{"compound": "tetragonal SnGa2La2", "space_group": "#127", "system": "neutral V_{Ga} defect, 30-atom host supercell, chemical potentials taken from the elemental phases", "method": "PET-OMat-S (machine-learned potential)", "defect formation energy [eV]": 1.09}
{"compound": "trigonal YCaNaF6", "space_group": "#143", "system": "neutral V_{F} defect (next to 1 Ca, 8 F, 1 Na and 2 Y), 27-atom host supercell, chemical potentials taken from the elemental phases", "method": "SevenNet-0 (machine-learned potential)", "defect formation energy [eV]": 6.20}
{"compound": "tetragonal GaAu2LaSi", "space_group": "#129", "system": "neutral Ga_{La} defect, 40-atom host supercell, chemical potentials taken from the elemental phases", "method": "GGA-PBEsol", "defect formation energy [eV]": 4.18}
{"compound": "tetragonal MoTa3", "space_group": "#129", "system": "neutral V_{Ta} defect (next to 4 Mo and 10 Ta), 32-atom supercell, Ta-rich conditions", "method": "GGA-PBEsol", "defect formation energy [eV]": 4.07}
{"compound": "monoclinic Zn5BeS3Se3", "space_group": "#8", "system": "neutral V_{S} defect (site 2 of 3), 36-atom host supercell, chemical potentials taken from the elemental phases", "method": "PET-OMat-S (machine-learned potential)", "defect formation energy [eV]": 3.45}
{"compound": "orthorhombic Ni4TiHf2Ge4", "space_group": "#71", "system": "neutral V_{Hf} defect, 33-atom host supercell, chemical potentials taken from the elemental phases", "method": "HSE", "remark": "doubtful: it includes the strain energy of another functional's geometry", "defect formation energy [eV]": 4.13}
{"compound": "Ca2AgCu4As3", "space_group": "P-4m2", "system": "neutral Cu-on-As antisite (4-fold site), 30-atom cell, from the pure elements", "method": "r2SCAN+D4", "defect formation energy [eV]": 1.45}
{"compound": "tetragonal SnZnPdIr", "space_group": "#119", "system": "neutral V_{Sn} defect, 32-atom host supercell, chemical potentials taken from the elemental phases", "method": "HSE", "remark": "doubtful: it includes the strain energy of another functional's geometry", "defect formation energy [eV]": 1.75}
{"compound": "Ag3SnSe3", "space_group": "R-3", "system": "neutral Ag-on-Sn antisite, 28-atom cell, from the pure elements", "method": "OFR2", "remark": "doubtful: it includes the strain energy of another functional's geometry", "defect formation energy [eV]": 0.96}
{"compound": "tetragonal AuPdCa2", "space_group": "#123", "system": "neutral V_{Au} defect, 32-atom host supercell, chemical potentials taken from the elemental phases", "method": "GGA-PBEsol", "defect formation energy [eV]": 1.26}
{"compound": "cubic Co6Zr2B", "space_group": "#225", "system": "neutral V_{Zr} defect, 36-atom host supercell, chemical potentials taken from the elemental phases", "method": "PET-OMat-S (machine-learned potential)", "defect formation energy [eV]": 4.75}
{"compound": "CaMg2Pd9", "space_group": "P4/mmm", "system": "neutral Pd vacancy (site 1 of 4), 24-atom cell, from the pure elements", "method": "r²SCAN", "defect formation energy [eV]": 0.99}